Q: What does r2SCAN+rVV10 give for TiNb2Te4Se2 (space group R3m, rhombohedral)?
A: The magnetisation is 0.083 T and the spin polarisation at Fermi level is -41 %.